First-principles data

| formula | symmetry | system | method | remark | result | measured |
|---|---|---|---|---|---|---|
| TiZr2Ag | Cmmm | - | DFT-HSE06 | - | electronic density of states near the Fermi level (within about 0.4 eV) 0.658 states/eV per atom; maximum zone-centre vibrational frequency of the computational cell 246.3 cm⁻¹ | - |
| trigonal SrMgAu₂Ga₂ | P3̄m1 | - | DFT-r2SCAN | - | basal-plane ρe-ph at room temperature 9.542 micro-ohm cm; c-axis ρe-ph at room temperature 108.3 micro-ohm cm; dimensionless electron–phonon coupling λel-ph 0.396; electron mean free path (EMFP) at room temperature 10.72 nm | - |
| trigonal HfZr₄Se₁₀ | P3̄m1 | - | r²SCAN+rVV10 | without LO-TO splitting | top zone-centre optical mode 266 cm⁻¹ | - |
| InGa6P7 | R3m | - | DFT-HSE06 | - | theoretical smallest direct gap 2.031 eV | - |
| tetragonal Ga₅AsSb₄ | I4̄m2 | - | DFT-PBEsol | - | B0 54 GPa | - |
| ScInSe2 | P63/mmc | -1% biaxial strain in the (0001) plane | B1WC | - | E_strained − E_unstrained 1.698 meV per atom; mean biaxial stress (tension positive) -0.962 GPa | - |
| hexagonal iron germanide | - | -3.6% [11̄00] uniaxial strain | PBEsol+SOC | - | electronic density of states near the Fermi level (within about 0.2 eV) 0.812 states/eV per atom; largest local magnetic moment (spin contribution) 1.633 Bohr magnetons; max. abs. orbital moment on a single atom 0.048 Bohr magnetons | unstrained FeGe (hexagonal, P6/mmm): ordered moment 1.7 μB (for Fe, neutron diffraction) |
| rhombohedral Sn₃Te₂Se | R32 | - | DFT-PBEsol | - | formation energy from the elements -0.2 eV per atom | - |
| orthorhombic lanthanum trialuminide | Pmmn | - | DFT-PBEsol | - | volume per atom 22 Å^3/atom | - |
| rhombohedral MoRu₄Co | R3 | - | vdW-DF2 | - | electronic density of states near the Fermi level (within about 0.2 eV) 1.233 states/eV per atom | - |
| monoclinic Zn₄VPN₆ | Cm | - | MACE-MPA-0 (machine-learned potential) | - | Hill shear modulus 70.31 GPa; modulus of elasticity (Hill average) 181.6 GPa; VRH Poisson's ratio 0.292; longitudinal sound speed in the polycrystalline material 6.792 km s⁻¹; transverse acoustic velocity vT in polycrystalline form 3.684 km s⁻¹; Debye characteristic temperature from elastic data 543.5 K | - |
| cubic CaZnGe | F4̄3m | - | HSE12 | - | electronic density of states near the Fermi level (within about 0.2 eV) 0.043 states/eV per atom; Hill shear modulus 28.24 GPa; modulus of elasticity (Hill average) 71.97 GPa; elastic stiffness coefficient c11 100.9 GPa; elastic stiffness coefficient c12 29.23 GPa; elastic stiffness coefficient c44 24.07 GPa | - |
| tetragonal Pb₅C₄Ge | I4̄m2 | (001) biaxial strain, ε = +0.5% | DFT-r2SCAN | without LO-TO splitting | top zone-centre optical mode 505 cm⁻¹ | - |
| hexagonal Cd₅Ag | P6̄m2 | - | mBEEF | - | volume per atom 21 Å^3/atom | - |
| cubic dinickel phosphide | Fm3̄m | - | DFT-HSE06 | - | electronic density of states near the Fermi level (within about 0.2 eV) 0.537 states/eV per atom; Fermi-surface average of vF 6.923 10⁵ m/s | - |
| orthorhombic iron dicarbide | Immm | - | v2-sregTM | - | electronic density of states near the Fermi level (within about 0.4 eV) 0.158 states/eV per atom | - |